Calculated properties

neutral Ru atom interacting with a neutral W atom in vacuum, lowest potential curve found, separated-atom asymptote set to zero by scalar-relativistic Hartree-Fock (remark: not checked against measurements) => interaction potential at an internuclear distance of 0.35 Å 10822.8 eV, interaction potential at an internuclear distance of 0.4 Å 7403.1 eV, interaction potential at an internuclear distance of 0.45 Å 5147.7 eV, interaction potential at an internuclear distance of 0.5 Å 3619.9 eV, interaction potential at an internuclear distance of 0.6 Å 1929.4 eV, interaction potential at an internuclear distance of 0.7 Å 1100.4 eV
Si(001)-(2×1) slab with the remaining surface sites passivated by hydrogen, band of the wag of GeH2 bonded to two Si (mixed with the twist of GeH2 bonded to two Si; one mode per cell) at the reacting site before the step Cl* + H* → HCl(g) (with one atom from each of two neighbouring top atoms that aren't dimerised (GeH-Cl and GeH-H); each site atom also has an outer H), 2.4 nm² supercell by GGA-PBEsol (remark: not checked against measurements) => infrared intensity I_⊥ (per cell, field perpendicular to the surface plane) 0.0 km/mol
polar orthorhombic (Pca21) HfO2 with Ce on 12.5% of the cation sites, with the dopants filling adjacent cation planes in turn, normal to the polar phase's a axis, stress-free, Hf28Ce4O64 cell, lowest unconstrained path found for polarization reversal in 32 formula units by r2SCAN+rVV10 => volume per cation at the transition state 33.83 Å³, computed bandgap (at the transition state) 2.12 eV
molybdenum (space group Im-3m), unsupported Ø 0.47 nm nanowire with [111] axial orientation, made, 3 atoms per unit cell by r2SCAN meta-GGA (remark: not checked against measurements; the relaxation wasn't fully converged; magnetic here, unlike the bulk, perhaps spuriously) => energy per atom relative to the bulk crystal at 0 K 2.707 eV atom⁻¹, excess energy per unit nominal surface area at 0 K 3.24 J m⁻²
(CH3)2NNH2* dissociation to CH3N(CH2)NH2* + H* at the (111) surface of rhodium by r2SCAN+rVV10//rev-vdW-DF2 (remark: the same calculation in rev-vdW-DF2 missed its lab check; the slab's lower magnetic state isn't used) => E_a from the adsorbed reactant 0.67 eV, saddle-point energy with respect to the gaseous reactant -1.32 eV
AlN (wurtzite), Sc content 45.8% of cation sites, σ = 0, single SQS configuration, Al26Sc22N48 by r2SCAN meta-GGA => longitudinal bulk acoustic wave velocity along the c axis, open circuit 8.04 km/s
gaseous Mo(NtBu)2(OH), name: bis(tert-butylimido)(hydroxo)molybdenum by binary-encounter-Bethe (BEB) theory on Hartree-Fock orbitals with an ωB97M-V threshold (remark: not checked against measurements; Hartree-Fock's electronic state may differ from DFT's) => electron-impact ionisation rate coefficient for Maxwellian electrons at kT = 2 eV 6.6e-16 m³/s, electron-impact ionisation rate coefficient for Maxwellian electrons at kT = 3 eV 5.1e-15 m³/s, electron-impact ionisation rate coefficient for Maxwellian electrons at kT = 5 eV 3.5e-14 m³/s, electron-impact ionisation rate coefficient for Maxwellian electrons at kT = 10 eV 1.9e-13 m³/s
beta-Ga2O3 (space group C2/m), interstitial H, charge +1, atom: O with 1 H at 1.07 Å, 3 Ga at 1.93 to 2.12 Å and 1 O at 2.46 Å, 1.1 Å from the defect by r2SCAN meta-GGA => QTAIM atomic charge of O in the ground state -1.32 e, Bader charge difference Δq of O (defective minus pristine crystal) -0.02 e
reaction Ni(CH2CHCH2)(Cp)* → Ni(CH2CHCH2)* + (Cp)* on Al/Ni-terminated NiAl(110) precovered with 12.8 Al per nm², 0.94 nm² surface supercell by RPBE//rev-vdW-DF2 (remark: the surface itself rearranges; DFT didn't follow the whole path) => reverse barrier height, E_b,rev, from products at infinite separation on the surface 2.89 eV
reaction Al(Me-amd)I* → Al(Me-amd)* + I* on Al-terminated θ-CuAl2(001), Me-amd: N,N'-dimethylacetamidinate by RPBE//rev-vdW-DF2 => E_a from the adsorbed reactant 0.64 eV
reaction Co(CH2CHCH2)(CO)3(g) + 4 SiH2I2(g) → CoSi2(s) + 2 SiI4(g) + CH3CHCH2(g) + 3 CO(g) + 7/2 H2(g) by rev-vdW-DF2 (remark: this method missed its lab check, putting depositions too far uphill) => ΔE_rxn (electronic) 0.25 eV, ΔG at 200 °C with each gas at 1 bar -2.34 eV, ΔG at 300 °C with each gas at 1 bar -2.83 eV, ΔG at 400 °C with each gas at 1 bar -3.33 eV
OH-terminated amorphous SiO2 (4.1 OH nm⁻²), band of the C-C stretch of CH3 bonded to C (mixed with the wag of CH2 bonded to C and Si; one mode per cell) at the reacting site after the step O-H* + Si(nPr)(OMe)3 → O-Si(nPr)(OMe)2* + MeOH, 1.5 nm² supercell by r2SCAN+rVV10 (remark: such values missed their lab check in r2SCAN+rVV10; one small patch, and a learned potential made the glass; the product may have lower forms) => harmonic vibrational frequency 1047 cm⁻¹, harmonic frequency with H replaced by D 866 cm⁻¹
monoclinic hafnium oxide (space group P2_1/c), point defect Si_Hf, spin magnetic moments of 0 and 1 μB in charge states 0 and -1, respectively, metastable in charge state 0 by r2SCAN meta-GGA (remark: the host also self-traps holes; such energies were too low in their lab check) => E_em for hole capture at q = -1 (vertical, if radiative) 1.90 eV
the aqueous cleavage of the Si-N bond of SiF3-NHSiH3 (a cluster model of silicon nitride) by H2SO4, 3 further explicit waters, etchant at 1 mol/L, its parts already together, associative path by LC-ωPBE-D3(BJ)/SMD//B3LYP-D4 (remark: this method missed its lab check) => Gibbs energy change ΔG for forming the prereaction complex from the separated reactants at 25 °C 32.9 kJ/mol, Gibbs free energy of the first transition state (Si-O bond formation) relative to the separated reactants at 25 °C 43.9 kJ/mol, ΔG of the first intermediate (adduct) vs. separated reactants at 25 °C 31.0 kJ/mol, Gibbs free energy of the second transition state (H transfer) relative to the separated reactants at 25 °C 31.9 kJ/mol, second-intermediate free energy referenced to the free reactants (adduct, 25 °C) -4.2 kJ/mol, Gibbs energy ΔG of the post-reactive complex relative to the reactants at infinite separation (25 °C) -36.9 kJ/mol
gas-phase reaction Al(dmap)Cl2 → Al(CH3)Cl2 + CH3N(CH3)CH2CHO, dmap: 1-dimethylamino-2-propoxide by ωB97M(2)//PBE0-D3(BJ) (remark: the same calculation in ωB97M-V missed its lab check on main-group barriers; the saddle lies below the separated products) => ΔH‡(298 K), single step 291.5 kJ/mol
CH3Br* → CH3* + Br* on Al/Sc-terminated Al3Sc(111) by r2SCAN+rVV10//rev-vdW-DF2 (remark: not checked against measurements) => ΔE_rxn (species adsorbed separately) -1.82 eV
bare wurtzite ZnO(10-10), ordered monolayer of the thiol C10H5F17S (R-SH → RS* + H*, R = 1H,1H,2H,2H-perfluorodecyl, H* on a surface anion), 1.99 × 10¹⁴ molecules/cm², 1 per cell by r2SCAN+rVV10 on rev-vdW-DF2 geometries (remark: not checked against measurements) => average reaction energy per adsorbate (uncoated surface and gas as reference, negative = favourable) -2.86 eV
the gas-phase dissociation dmamp → (CH3)2NCH2C(CH3)2 + O, parent molecule: 1-dimethylamino-2-methyl-2-propoxyl radical by CCSD(T)//ωB97X-D3(BJ) (remark: not checked against measurements) => bond dissociation energy (BDE) at 0 K 3.86 eV
wurtzite Al0.83Sc0.17N with Y on 16.7% of the cation sites, stress-free, one quasi-random Al32Sc8Y8N48 cell by r2SCAN+rVV10 => V per cation 24.05 Å³, lattice constant ratio (c/a) 1.535, mean u parameter 0.3943
Al(CH3)3 adsorbed on the Al/Co termination of CoAl(110) by rev-vdW-DF2 (remark: some starts fell apart, so it may be short-lived) => shortest Al–Co bond length between adsorbate and surface 2.39 Å, minimum Al-Al bond length between adsorbate and surface 2.61 Å, shortest C–Co bond length between adsorbate and surface 2.19 Å, longest Al–C bond in the adsorbed species 2.15 Å, r(Al–H) within the adsorbate 2.02 Å
Nb(110) whose terrace holds 3.3 Br atoms per nm², etch step *NbBr + *Br → NbBr2(g) (the Nb is an adatom, and takes Br from the terrace), surface unit cell of 1.23 nm² by r2SCAN+rVV10 => ZPVE correction to the reaction barrier 0.00 eV
bare monoclinic WO3(001), etch step HF(g) → F (on 1 W) + H (on 1 O) (HF splitting its H-F bond, starting over W and O), 1.08 nm² cell by transition-state theory on r2SCAN+rVV10 (remark: not checked against measurements) => common logarithm of the reaction frequency per free site in s⁻¹ at 250 °C, gas supplied at 1 Torr 4.8, common logarithm of the reaction frequency per free site in s⁻¹ at 600 °C, gas supplied at 1 Torr 3.8, log10(k/s⁻¹) from the adsorbed state at 25 °C 3.6, log10(k/s⁻¹) from the adsorbed state at 250 °C 7.6, log10(k/s⁻¹) from the adsorbed state at 600 °C 9.7
Al0.67Sc0.33N (wurtzite), B content 8.33% of cation sites, (0001) film, -3% epitaxial strain, one Al28Sc16B4N48 SQS supercell by r2SCAN+rVV10 => V per cation 21.86 Å³, lattice constant ratio (c/a) 1.619, mean u parameter 0.3895, in-plane film stress, averaged over the two in-plane directions (tensile > 0) -9.8 GPa
film of HfO2 on SiO2-covered Si(001), O atom (bonded to 2 Si at 1.64 Å with an angle of 134°; 3.1 Å from the defect's centre; 0.8 Å into the amorphous SiO2 from the Si/SiO2 interface at the channel's upper face) at interstitial H (charge -1; 2.2 Å into the amorphous SiO2 from the Si/SiO2 interface at the channel's upper face) in a stack by r2SCAN ΔSCF on HSE06 geometries (remark: atoms' shifts narrowly missed their lab check; one small model of the interface; includes a wider rearrangement of the stack) => ΔE_B(O 1s) relative to the average inside the defect-free amorphous SiO2 on the upper channel surface -0.58 eV